r2SCAN meta-GGA predicts that Co3 Ru1 in No. 187 has a formation enthalpy of 0.1 eV atom⁻¹. r2SCAN+rVV10 shifted to the HSE06 gap gives Cl6 Mg2 Pb1 in No. 162 an ordinary-ray index of refraction at a wavelength of 589 nm of 1.89 and a real part of the refractive index for E ∥ c at 589 nm of 1.90. r2SCAN meta-GGA predicts that Pd1 Pt2 Sc4 in No. 166 has a spectral reflectance R(λ) at 450 nm of 31 %, a spectral reflectance R(λ) at 550 nm of 41 %, a spectral reflectance R(λ) at 633 nm of 50 % and a spectral reflectance R(λ) at 650 nm of 53 %. r2SCAN+rVV10 shifted to the HSE06 gap predicts that Ba2CaAl2P4 in C2/m has a computed absorption onset relative to the band gap of 0.29 eV, an E_onset (direct absorption, α = 10/μm) of 2.46 eV, a direct absorption coefficient at 589 nm of 2.7 per μm and a theoretical maximum power conversion efficiency of a 0.5 μm thick solar cell from direct absorption of 21.6 %. r2SCAN meta-GGA gives Hf2 Mn1 Zn1 in No. 123 a volume per atom of 17 Å3/atom. r2SCAN meta-GGA predicts that Co6 Cu1 La12 in No. 204 has a Co quadrupolar coupling constant CQ (absolute value) of 33.2 MHz, a position of the highest-frequency peak in the cobalt NQR spectrum of 7.08 MHz, a Cu-site Vzz of -0.17 ×10²¹ V/m², an asymmetry parameter of the electric field gradient at Cu of 0.56, a Cu quadrupolar coupling constant CQ (absolute value) of 0.882 MHz and a position of the highest-frequency peak in the copper NQR spectrum of 0.463 MHz. r2SCAN+U gives orthorhombic La2CoO4 in Cmce a hydrostatic pressure coefficient of the energy gap of -74.5 meV/GPa, a computed derivative of the band gap with respect to ln V of 9.94 eV, a computed derivative of the smallest direct gap with respect to ln V of 8.50 eV, a volume dependence of the magnetic moment, ∂ln m/∂ln V of 0.17 and a bulk modulus B of 133 GPa. r2SCAN+U+rVV10 predicts that Cl7 Fe2 K2 in No. 12 has an energy above the convex hull of 98 meV per atom and a ρ of 2.11 g cm⁻³. r2SCAN+rVV10 gives SnTe2 in P21/m a single-crystal elastic constant C11 of 30.4 GPa, a single-crystal elastic constant C12 of 29.7 GPa, a single-crystal elastic constant C13 of 12.4 GPa, a single-crystal elastic constant C22 of 94.3 GPa, a single-crystal elastic constant C23 of 22.3 GPa and a single-crystal elastic constant C33 of 30.0 GPa. r2SCAN meta-GGA predicts that Ni1 P1 W1 in No. 189 has a bare Drude plasma energy of 2.86 eV, a percentage of solar radiation absorbed by an opaque slab of 47 %, a daylight transmittance of a 10 nm film of 26 % and a mean imaginary dielectric constant ε₂ due to interband transitions at wavelengths of 800 to 2500 nm of 37. r2SCAN meta-GGA gives N2 S1 Sb1 Sc4 in No. 187 an average QTAIM atomic volume of Sc of 10.2 Å³, an average QTAIM atomic volume of Sb of 30.6 Å³, an average QTAIM atomic volume of N of 15.5 Å³ and an average QTAIM atomic volume of S of 22.4 Å³. r2SCAN meta-GGA gives La12Ni6Sn in Im-3 a DOS at EF with SOC of 1.07 per eV per atom. r2SCAN meta-GGA gives scheelite-type BaWO4 an average electron effective mass of 2.60 mₑ. r2SCAN meta-GGA gives LiClO4·H2O in No. 15 an average electron effective mass of 0.67 mₑ. r2SCAN meta-GGA predicts that Ag8 Al3 Ga2 in No. 12 has a spectral width of the hyperbolic regime of 0.00 eV and a mean imaginary dielectric constant ε₂ due to interband transitions at wavelengths of 800 to 2500 nm of 50. r2SCAN meta-GGA gives Ag2 Ge3 Te4 in No. 12 a r2SCAN band gap without spin-orbit coupling of 0.39 eV. r2SCAN meta-GGA predicts that In3 Ni1 Sc12 in No. 123 has an ωp of 1.79 eV, a r.m.s. Fermi speed of 1.77 ×10⁵ m/s, a ρ0λ product of 31.4 ×10⁻¹⁶ Ω m², a minimum plasma frequency of 1.70 eV, a maximum plasma energy ħω_p of 1.95 eV and a ρ × λ (best axis) of 28.6 ×10⁻¹⁶ Ω m². r2SCAN meta-GGA predicts that MnPt5Cu4 in Pmma has a Fermi-level DOS projected onto Mn 3d orbitals (per eV per Mn atom) of 0.20, a Fermi-level DOS projected onto Pt 5d orbitals (per eV per Pt atom) of 0.59 and a Fermi-level DOS projected onto Cu 3d orbitals (per eV per Cu atom) of 0.25. r2SCAN meta-GGA predicts that Ga16 Rh7 Ti6 in No. 225 has a mean Bader charge on titanium atoms of 1.27 e, a mean Bader charge on rhodium atoms of -1.20 e and a mean Bader charge on gallium atoms of 0.05 e. r2SCAN meta-GGA predicts that Al4 Fe1 Mg1 in No. 51 has a magnetic polarization J of 0.12 T and a degree of spin polarisation at the Fermi energy of -4 %. r2SCAN meta-GGA predicts that As1 C1 Ti2 in No. 160 has an elastic shear modulus of 65.7 GPa, an E of 175 GPa, a ν of 0.33, a ρ of 5.72 g cm⁻³, a bulk modulus B of 173 GPa and a universal anisotropy of 2.1. r2SCAN meta-GGA predicts that O8 Pd6 Y1 in No. 225 has a density of states at the Fermi level of 0.63 per eV per atom. r2SCAN meta-GGA predicts that Ag2 Al2 Sr1 in No. 139 has a nearest-neighbour Ag–Al distance of 2.63 Å and a nearest-neighbour Sr–Ag distance of 3.40 Å. r2SCAN meta-GGA gives La1 Rh3 Y2 in No. 164 a La-site Vzz of 0.18 ×10²¹ V/m², an asymmetry parameter of the electric field gradient at La of 0.00, a La quadrupolar coupling constant CQ (absolute value) of 0.887 MHz, a position of the highest-frequency peak in the lanthanum NQR spectrum of 0.190 MHz, an Y-site Vzz of 0.36 ×10²¹ V/m² and an asymmetry parameter of the electric field gradient at Y of 0.00. r2SCAN meta-GGA gives Sr2Au15Sn2 in R-3m a mean imaginary dielectric constant ε₂ due to interband transitions at wavelengths of 800 to 2500 nm of 44. r2SCAN meta-GGA gives B1 Fe1 in No. 141 a volume-specific absorption cross-section σ_abs/V of a small sphere in H₂O (400–700 nm) of 16 μm²/μm³ and a volume-specific absorption cross-section σ_abs/V of a small sphere in H₂O (700–1350 nm) of 6.4 μm²/μm³. r2SCAN meta-GGA gives Cr8 Ir1 in No. 139 a DOS at EF with SOC of 0.67 per eV per atom and an E_coh (SOC) of 3.81 eV atom⁻¹. r2SCAN+rVV10 predicts that Ag3 Br6 I2 Th1 in No. 12 has a CIE 1976 lightness of 41, a colour parameter a* of 1, a CIE b* of -6 and a C* (CIELAB color) of 6. r2SCAN+U gives F3 O3 V2 in No. 1 a formation enthalpy of -2.7 eV atom⁻¹. r2SCAN+rVV10 gives Ba1 Bi4 Mg6 in No. 139 a volume per atom of 30 Å3/atom. r2SCAN meta-GGA gives Sr2Au3Ga4Si in P-4m2 a ρλ figure of merit along the worst transport axis of 32.0 ×10⁻¹⁶ Ω m². r2SCAN meta-GGA gives Au2 Sb1 Sr1 in No. 63 a Fermi-level DOS projected onto Sr 4d orbitals (per eV per Sr atom) of 0.40, a Fermi-level DOS projected onto Au 5d orbitals (per eV per Au atom) of 0.14, a Fermi-level DOS projected onto Sb 5s orbitals (per eV per Sb atom) of 0.023 and a Fermi-level DOS projected onto Sb 5p orbitals (per eV per Sb atom) of 0.76.